formula; space group; functional; net spin moment [μ_B/atom]
Cs2CuPuBr6; C2/m; r2SCAN+U; 0.50
La2MnRh3Ge4; P-4m2, #115; r²SCAN; 0.00